Computed values

Task: estimate the r²SCAN+rVV10 result for the reaction O-H* + SiCl4 → O-SiCl3* + HCl (first ligand exchange) on Si(100)-(2×1) fully terminated by H–Si–Si–OH dimers, all oriented the same way along the row (slab area 1.18 nm² per cell).
Answer: μ_z(TS) − μ_z(initial surface) per cell with z pointing out of the surface -0.54 e Å, Hirshfeld net atomic charge of the reacting oxygen in the activated complex -0.19 e, Hirshfeld net atomic charge of the reacting hydrogen in the activated complex 0.11 e, Hirshfeld net atomic charge of the reacting silicon in the activated complex 0.39 e, Hirshfeld net atomic charge of the reacting chlorine in the activated complex -0.18 e and change in outward dipole moment per cell from the pre-reaction to the post-reaction surface (any gaseous product removed) -0.14 e Å

Task: estimate the r²SCAN+rVV10 result for the etch step (*O)2SiF2 + MeOH(g) → (*O)SiF2(OCH3) + *OH (MeOH breaking the Si-O back bond) on (0001)-oriented α-quartz (SiO2) with 9.7 × 10¹⁴ geminal surface hydroxyls per cm² (supercell cross-section 1.44 nm²).
Answer: change in outward dipole moment per cell from the initial surface to the adsorbed products 0.28 e Å